Calculated properties

At the r2SCAN meta-GGA level, HfZrNb2O8 in I-42m (remark: doubtful: it includes the strain energy of another functional's geometry) shows a mixing energy relative to HfNbO4 and ZrNbO4 in the P-4m2 structure of -0.049 meV atom⁻¹.